| Crystal | Case | Functional | Remark | Result |
|---|---|---|---|---|
| HfO₂(-111) (monoclinic, clean surface) | surface Hf atom (bonded to 6 O, and to F of the adsorbate; 0.9 Å below the adsorbate-free surface's top heavy atom; one of 2 alike) beside intact adsorbed octafluorocyclobutane, surface coverage 0.76 nm⁻² | r2SCAN on r2SCAN+rVV10 geometries | - | Bader charge on Hf in the ground state 2.63 e; final-state Bader charge of Hf, including the core-hole charge 2.77 e; CLS_max − CLS_min for Hf 4f7/2 over like atoms (initial state) 0.25 eV |
| α-cristobalite SiO₂(101) with 4.9 Q³ silanols/nm² | Hf atom (in C6H15HfN2; bonded to 2 N and C, and to 2 O of the surface) of the adsorbed product of the step O-Hf(NEtMe)3* → O-Hf(NEtMe)(NMeCHMe)* + HNEtMe (earlier: Hf(NEtMe)4 binds at O-H and loses NEtMe as HNEtMe), surface coverage 0.61 nm⁻² | r2SCAN on r2SCAN+rVV10 geometries | the product may have lower forms | Bader charge on Hf in the ground state 2.33 e; final-state Bader charge of Hf, including the core-hole charge 2.36 e; number of electrons gained by the adsorbate on core-hole formation from Bader analysis, which overestimates the charge transfer 0.26 |